Calculated properties

Crystal & Space group & System & Theory & Result \\
\hline
AlP$_3$O$_6$F$_6$ & R$\bar{3}$c & (11$\bar{2}$0) slab & r²SCAN+rVV10 & surface energy σ 0.03 J/m^2 \\
Co$_5$Si$_3$ & Cmmm & - & r2SCAN & magnetic moment per atom 0.00 μB/atom \\
VPdAu$_3$ & Cm & - & r2SCAN & magnetic moment per atom 0.00 μB/atom \\
MgAuInSe$_2$ & Pccm & - & r²SCAN+rVV10 & cell volume per atom 25.3 Å^3/atom \\